Compound  Space group  Case  Functional  Remark  Result
Pd₀.₂₅Ni₀.₇₅Te₂  P3̄m1  disordered solid solution  r²SCAN+rVV10  -  mean nearest neighbour distances (Pd–Te) 2.69 Å; mean nearest neighbour distances (Ni–Te) 2.58 Å
Ag₂BaSiS₄  I222  (0 1 0) slab, terminated by 2 S, with BaAg₂Si beneath  DFT (r2SCAN)  -  tensile surface stress averaged over directions 0.9 N/m
BAs  F4̄3m  interstitial He (Heᵢ) diffusion, zinc-blende, neutral  DFT (r2SCAN)  -  migration barrier (in all three dimensions) 1.27 eV
Cs₃SbS₄·H₂O  P2₁/c  (1 0 0) slab, S-terminated, with Cs beneath, from the bulk band edges  r²SCAN+rVV10  -  ionization potential 5.36 eV
michenerite (PdBiTe)  -  (1 0 0) slab, BiTe-terminated, with 2 Pd beneath  r²SCAN+rVV10  -  surface energy 0.65 J/m²
double perovskite AlSr₂SbO₆  -  (1 1 1) slab, terminated by a half layer of Al, with SrO₃ beneath, from the bulk band edges  DFT (r2SCAN)  -  electron affinity 1.59 eV
MgSi₀.₇₅Ge₀.₂₅P₂  I4̄2d  disordered solid solution  DFT (r2SCAN)  -  formation energy -0.49 eV per atom
A-site-ordered perovskite V₄Pd₃CaO₁₂  -  -  DFT (r2SCAN)  -  net magnetic moment 0.20 μB per atom
Zr-In compound ZrIn₂  I4₁/amd  (0 0 1) slab, In-terminated, with Zr beneath  DFT (r2SCAN)  -  tensile surface stress averaged over directions 2.3 N/m
Cu3V2O9(O2)  C2/m  -  DFT (r2SCAN)  -  formation energy -1.35 eV per atom
Ca2Cu6P5  I4/mmm  (001) surface, ending in half a plane of Ca over P  DFT (r2SCAN)  -  mean surface energy 0.91 J/m²; mean tensile surface stress averaged over directions 2.5 N/m
Mg₃TeO₆  R3  missing O atom (v(O)), Wyckoff site 9b, x = 0.05, y = 0.37, z = 0.28, growth conditions minimizing the defect formation energy  r²SCAN with HSE06 band edges  further charges may be stable  formation energy with Fermi level in mid gap 2.13 eV